Calculated properties

Crystal & System & Theory & Remark & Result \\
\hline
adlayer of PtCp on Pt(111) & A = 1.69 nm² & RPBE//rev-vdW-DF2 & not checked against measurements & mean formation energy per adsorbate (0.6 per nm², against Pt(s), CH4(g) and H2(g)) 6.11 eV; mean formation energy per adsorbate (1.2 per nm², against Pt(s), CH4(g) and H2(g)) 6.23 eV; mean formation energy per adsorbate (2.4 per nm², against Pt(s), CH4(g) and H2(g)) 6.71 eV; mean formation energy per adsorbate (3.5 per nm², against Pt(s), CH4(g) and H2(g)) 6.95 eV; mean formation energy per adsorbate (4.1 per nm², against Pt(s), CH4(g) and H2(g)) 7.20 eV; mean formation energy per adsorbate (4.7 per nm², against Pt(s), CH4(g) and H2(g)) 7.46 eV \\
an adlayer of atomic B on Rh(100) & 1.16 nm² cell & rev-vdW-DF2 & the surface itself rearranges; the thin slab's top layer has slid & mean formation energy per adsorbate (13.8 per nm², against BH3(g) and H2(g)) -1.95 eV \\
atomic C adlayer on Ir(100) & A = 1.19 nm² & rev-vdW-DF2 & the surface itself rearranges; lies above a mixture of thinner and denser layers in rev-vdW-DF2 & mean formation energy per adsorbate (8.4 per nm², against CH4(g) and H2(g)) 1.37 eV; mean formation energy per adsorbate (11.8 per nm², against CH4(g) and H2(g)) 1.74 eV \\
adlayer of Cp on Si/Ti-terminated C54-TiSi2(131) (axes a < b < c) & A = 1.84 nm² & optB88-vdW//rev-vdW-DF2 & not checked against measurements; a forced packing, past saturation & mean formation energy per adsorbate (5.4 per nm², against CH4(g) and H2(g)) 5.65 eV \\
an adlayer of CH3O on Al-terminated NiAl(100) & 1.0 nm² cell & RPBE//rev-vdW-DF2 & not checked against measurements & mean formation energy per adsorbate (1.0 per nm², against CH4(g), H2O(g) and H2(g)) -0.16 eV; mean formation energy per adsorbate (4.0 per nm², against CH4(g), H2O(g) and H2(g)) -0.06 eV; mean formation energy per adsorbate (6.0 per nm², against CH4(g), H2O(g) and H2(g)) 0.04 eV; mean formation energy per adsorbate (7.0 per nm², against CH4(g), H2O(g) and H2(g)) 0.12 eV; mean formation energy per adsorbate (8.0 per nm², against CH4(g), H2O(g) and H2(g)) 0.24 eV; mean formation energy per adsorbate (9.0 per nm², against CH4(g), H2O(g) and H2(g)) 0.36 eV \\
CN adlayer on the Al-terminated Ni$_{2}$Al$_{3}$(10-11) surface & A = 1.21 nm² & optB88-vdW//rev-vdW-DF2 & not checked against measurements; the surface itself rearranges; may be far too high, as forms that rebuild the surface were set aside & mean formation energy per adsorbate (10.8 per nm², against CH4(g), NH3(g) and H2(g)) 2.39 eV \\
Al/Cu-terminated θ-CuAl$_{2}$(101) slab with adsorbed NH$_{2}$ & A = 1.41 nm² & RPBE//rev-vdW-DF2 & not checked against measurements; the surface itself rearranges & mean formation energy per adsorbate (2.8 per nm², against NH3(g) and H2(g)) -0.47 eV; mean formation energy per adsorbate (4.3 per nm², against NH3(g) and H2(g)) -0.45 eV; mean formation energy per adsorbate (5.7 per nm², against NH3(g) and H2(g)) -0.39 eV; mean formation energy per adsorbate (8.5 per nm², against NH3(g) and H2(g)) -0.22 eV; mean formation energy per adsorbate (9.9 per nm², against NH3(g) and H2(g)) -0.17 eV \\
Al-terminated D023-ZrAl$_{3}$(110) slab with adsorbed atomic F & A = 1.47 nm² & RPBE//rev-vdW-DF2 & not checked against measurements & mean formation energy per adsorbate (0.7 per nm², against F2(g)) -4.31 eV; mean formation energy per adsorbate (2.0 per nm², against F2(g)) -4.33 eV \\